Computed values

compound; system; functional; static dielectric tensor component ε11 = ε22 at constant strain (3 ∥ c); ε∥(0) for E ∥ c at fixed strain
wurtzite AlN with Mg on 25% of the cation sites and Mo on 8.33% of the cation sites; stress-free, one quasi-random Al32Mg12Mo4N48 cell; HSE06; 9.75; 11.77